Formula; Symmetry; System; Theory; Remark; Surface energy per unit area [J/m2]; experiment
cubic Ge1 Mn3; Pm-3m, cubic; (111) slab, 4.1 Å slab; WC; doubtful: it includes the strain energy of another functional's geometry; 2.12; -
PtPdSi2; Pmc21; (010) surface, 18.2 Å film; DFT (PBE); -; 1.88; -
zinc-blende GaN; F-43m, cubic; (110) slab, 7.9 Å slab; DFT (PBE); doubtful: it includes the strain energy of another functional's geometry; 1.83; -
TiO2(B); -; (001) slab, 6.3 Å slab; DFT (PBEsol); doubtful: it includes the strain energy of another functional's geometry; 0.61; TiO2 (rutile, P42/mnm): mean surface energy 2.2 J/m² (calorimetry)
CuPt-ordered In2PAs; -; (11-20) slab, 8.6 Å slab; PET-OMat-S (machine-learned potential); -; 0.49; -
In2AlP2As; Imm2; (100) surface, 8.3 Å film; r2SCAN meta-GGA; doubtful: it includes the strain energy of another functional's geometry; 0.74; -
3R-AgInO2; -; (11-20) slab, 8.2 Å slab; optB88-vdW; doubtful: it includes the strain energy of another functional's geometry; 1.14; -
trigonal C2 Cs2 Pt1; P-3m1, trigonal; (11-20) slab, 11.5 Å slab; MACE-MPA-0 (machine-learned potential); -; 0.27; -
wurtzite CuCl; -; (11-20) slab, 9.3 Å slab; RPBE; -; -0.03; -
tetragonal Ca1 I1 Sb1 Sr1; P4/mmm, tetragonal; (110) slab, 13.2 Å slab; PBE+D4; -; 0.37; -
antifluorite Mg2Si; -; (111) slab, 7.3 Å slab; MACE-MPA-0 (machine-learned potential); -; 0.66; -
hexagonal C1 Si1; P63/mmc, hexagonal; (10-10) slab, 9.9 Å slab; WC; doubtful: it includes the strain energy of another functional's geometry; 3.27; C1 Si1 (phase not stated): mean surface energy 2.8 J/m² (ceramic)
orthorhombic Ga1 Pt2 Sb1; Pmn21, orthorhombic; (100) slab, 3.8 Å slab; DFT (PBEsol); -; 0.99; -
wurtzite CdTe; P63mc; (11-20) surface, 4.7 Å film; PBE+D3(BJ); doubtful: it includes the strain energy of another functional's geometry; 0.30; -
In2Ga; Fmmm; (010) surface, 7.2 Å film; PW91; doubtful: it includes the strain energy of another functional's geometry; 0.28; -
rock-salt CsI; -; (110) slab, 8.1 Å slab; DFT (PBEsol); -; 0.16; -
hexagonal Mo1 P1; P63/mmc, hexagonal; (10-10) slab, 11.0 Å slab; DFT (PBE); doubtful: it includes the strain energy of another functional's geometry; 1.39; -
TaGaAs; C2; (001) surface, 4.5 Å film; DFT (PBEsol); -; 1.50; -
tetragonal Lu1 N2 Ti1; P4/mmm, tetragonal; (110) slab, 8.9 Å slab; DFT (PBEsol); -; 1.09; -
Mg5S4Se; R3m; (11-20) surface, 6.0 Å film; PBE+D3; doubtful: it includes the strain energy of another functional's geometry; 0.79; -
RhPtPb4; Cmme; (110) surface, 10.1 Å film; DFT (PBEsol); doubtful: it includes the strain energy of another functional's geometry; 0.70; -
Ca2NCl; R-3m; (11-20) surface, 5.4 Å film; PET-MAD-S 1.6 (machine-learned potential); -; 1.12; -
pyrite CuS2; -; (001) slab, 5.7 Å slab; r2SCAN+D3(BJ); doubtful: it includes the strain energy of another functional's geometry; 0.46; -
SnSiO4; Pmn21; (100) surface, 5.9 Å film; DFT (PBE); doubtful: it includes the strain energy of another functional's geometry; 0.78; -
tetragonal Ba2 S3; I41md, tetragonal; (110) slab, 4.3 Å slab; PET-MAD-S 1.6+D3(BJ) (machine-learned potential); -; 0.50; -
cubic Co2 Hg1 Ti1; Fm-3m, cubic; (110) slab, 4.3 Å slab; RPBE; doubtful: it includes the strain energy of another functional's geometry; 1.67; -
B20 CoSi; -; (001) slab, 13.2 Å slab; DFT (PBEsol); -; 2.26; -
trigonal Fe2 Mn1; P-3m1, trigonal; (0001) slab, 17.9 Å slab; MEAM (force field); not the ground state; 2.05; -
MnZnO2; P-6m2; (11-20) surface, 7.1 Å film; MACE-MPA-0 (machine-learned potential); not the ground state; 0.85; -
B2 RuAl; Pm-3m; (110) surface, 12.6 Å film; PET-OMat-S (machine-learned potential); -; 2.11; -
HfZr2N3; C2/m; (010) surface, 9.6 Å film; MACE-MPA-0 (machine-learned potential); -; 2.51; -
orthorhombic Si1 Ti1; Cmmm, orthorhombic; (010) slab, 6.2 Å slab; LDA (VWN); doubtful: it includes the strain energy of another functional's geometry; 1.47; -